{"compound": "Ga2Hg2Sr", "space_group": "#129", "system": "biaxial ε∥ = -1%, (110) plane", "method": "DFT-PBEsol", "remark": "doubtful", "near-Fermi-level density of states (DOS, window half-width ≈ 0.2 eV) [states/eV per atom]": 0.340}
{"compound": "V2Zr2C3", "space_group": "#12", "method": "PET-OMAD-S (machine-learned potential)", "remark": "without LO-TO splitting", "highest-frequency Γ mode without LO–TO splitting [cm^-1]": 683}
{"compound": "HfRb2Cl4Br2", "space_group": "#12", "method": "DFT (LDA)", "remark": "doubtful", "mh* (harmonic average over directions) [m₀]": 1.046}
{"compound": "Pb3Si4C2Ge5", "space_group": "#160", "method": "DFT-r2SCAN", "ΔHf [eV per atom]": 0.55}
{"compound": "MgHg3CdSe5", "space_group": "#44", "method": "r²SCAN+D4", "median photon energy of the optical transitions [eV]": 3.795}
{"compound": "NbHfO4", "space_group": "#7", "method": "SevenNet-0 (machine-learned potential)", "atomic volume [Å³ per atom]": 11.2}
{"compound": "Rh2USi2", "space_group": "#139", "system": "ε_biax = +3.6% in the (110) plane, all other strains zero", "method": "DFT-PBEsol", "average nearest-neighbor distance [angstrom]": 2.557, "distance from silicon to the closest atom in its first coordination shell [angstrom]": 2.431, "longest Si–X distance (X = first-shell neighbor) [angstrom]": 2.474}
{"compound": "ScPtCuSn", "space_group": "F-43m", "method": "PET-OMat-S (machine-learned potential)", "atomic volume [Å³ per atom]": 17.3}